Simulation summary

Pu2KS3 (P6_3/mmc) by r²SCAN+rVV10 → magnetic moment per atom 1.83 μB per atom
Y2ScZr3N6 (C2/m) by DFT (r2SCAN) → elastic stiffness constant C44 166 GPa, elastic stiffness constant C55 165 GPa, elastic stiffness constant C66 159 GPa, elastic stiffness constant C15 -14.2 GPa, elastic stiffness constant C25 12.7 GPa, elastic stiffness constant C35 0.7 GPa
CdBaSbF (P4/nmm) by r²SCAN+rVV10 → mh* (ab plane) 0.31 m₀
Ta2S3 (P21/m) by DFT (r2SCAN) → electronic density of states N(EF) with SO coupling 0.43 per eV per atom, cohesive energy with SOC 5.91 eV atom⁻¹
ScMgRbCl6 (P-31c) by r²SCAN+rVV10 → me* in the ab plane 38 m₀
UCaK2Te4 (P2/m) by r²SCAN+rVV10 → largest magnetic moment from the spin density integrated over an atomic sphere 2.15 μB
Ba3O2F (Immm) by DFT (r2SCAN) → E_f -2.81 eV atom⁻¹
Y3GaO (Pm-3m) by DFT (r2SCAN) → elastic stiffness constant C11 170 GPa, elastic stiffness constant C12 51.6 GPa, elastic stiffness constant C44 49.1 GPa